Simulation summary

| compound | symmetry | system | theory | remark | result | experimental value |
|---|---|---|---|---|---|---|
| Hf₂PdSi₂ | Immm | - | HSEsol | - | mean density of states in a window of roughly ±0.2 eV centred on E_F 0.395 states/eV per atom | - |
| Co₃Pt₂ | R3̄m | - | MS1 | - | mean density of states in a window of roughly ±0.2 eV centred on E_F 0.787 states/eV per atom; spin polarization near the Fermi level -55.55 %; maximum atom-resolved spin moment 1.940 μ_B | - |
| GaScY | P4/nmm | - | DFT (LDA) | - | mean density of states in a window of roughly ±0.2 eV centred on E_F 1.572 states/eV per atom | - |
| Al₂HfMn₃ | P4/mmm | under +3.6% shear between [100] and [001] | TASK | - | mean density of states in a window of roughly ±0.2 eV centred on E_F 0.554 states/eV per atom; spin polarization near the Fermi level -40.00 %; maximum atom-resolved spin moment 3.703 μ_B | - |
| WAlO4 | Cmmm | +3.6% biaxial strain in the (010) plane, other dimensions held | DFT-r2SCAN | - | mean density of states in a window of roughly ±0.2 eV centred on E_F 0.173 states/eV per atom; E(ε) − E(0) 49.86 meV/atom; ⟨σ_∥⟩ (tension positive) 20.49 GPa | - |
| Al₃CuRu₂ | Cmmm | at 7.5 GPa | SOGGA | - | mean density of states in a window of roughly ±0.2 eV centred on E_F 0.303 states/eV per atom | - |
| GaNb₆Ti | Amm2 | - | r2SCAN+SOC | - | mean density of states in a window of roughly ±0.2 eV centred on E_F 1.068 states/eV per atom | - |
| fluorite-type lutetium dihydride | - | under +1.5% shear between [001] and [110] | DFT-r2SCAN | - | mean density of states in a window of roughly ±0.2 eV centred on E_F 0.181 states/eV per atom; mean carrier speed at the Fermi energy 7.685 10⁵ m/s; Drude plasma energy ħω_p averaged over directions 5.262 eV; direction-averaged ρλ 13.94 10⁻¹⁶ Ω m²; E(ε) − E(0) 0.614 meV/atom; shear stress 1.270 GPa | - |
| AuBaIn₃ | I4mm | under biaxial strain of +2% in the (110) plane | DFT-PBEsol | - | mean density of states in a window of roughly ±0.2 eV centred on E_F 0.404 states/eV per atom; E(ε) − E(0) 5.513 meV/atom; ⟨σ_∥⟩ (tension positive) 1.578 GPa | - |
| InSc₂Te₂Y | P4mm | under biaxial strain of -0.8% in the (001) plane | LDA+SOC | - | mean density of states in a window of roughly ±0.2 eV centred on E_F 1.046 states/eV per atom | - |
| GeMoTi | Pmmn | - | BEEF-vdW | - | mean density of states in a window of roughly ±0.2 eV centred on E_F 0.628 states/eV per atom | - |
| dibarium nitride (Ba₂N) | P4/nmm | - | DFT-r2SCAN | - | mean density of states in a window of roughly ±0.2 eV centred on E_F 0.521 states/eV per atom; Drude plasma energy ħω_p averaged over directions 2.314 eV; intraband plasma energy for polarisation parallel to the basal plane 2.783 eV; bare c-axis plasma frequency ω_p,c 0.765 eV; direction-averaged ρλ 41.68 10⁻¹⁶ Ω m²; product of resistivity and electron mean free path in the ab plane 28.85 10⁻¹⁶ Ω m² | - |
| AlAu | Pnma | - | DFT (LDA) | - | mean density of states in a window of roughly ±0.2 eV centred on E_F 0.230 states/eV per atom | - |
| ordered Sn₀.₆Si₀.₄ | Imm2 | -1% uniaxial deformation along [010] | DFT (LDA) | - | mean density of states in a window of roughly ±0.2 eV centred on E_F 0.077 states/eV per atom | - |
| CrGa₂Te₄ | P3̄m1 | - | DFT-PBEsol | - | mean density of states in a window of roughly ±0.2 eV centred on E_F 0.381 states/eV per atom; spin polarization near the Fermi level 52.23 %; maximum atom-resolved spin moment 3.935 μ_B | - |
| antiperovskite tetramanganese nitride | - | +0.5% uniaxial deformation along [001] | DFT-PBEsol | doubtful | mean density of states in a window of roughly ±0.2 eV centred on E_F 0.938 states/eV per atom; spin polarization near the Fermi level 60.83 %; maximum atom-resolved spin moment 3.067 μ_B; E(ε) − E(0) 0.113 meV/atom; uniaxial stress σ (positive in tension) 1.327 GPa | unstrained Mn4N (ε, Pm-3m): ordered moment = 3.85 μB (for Mn, 77 K, corner site Mn I (0,0,0), neutron diffraction) |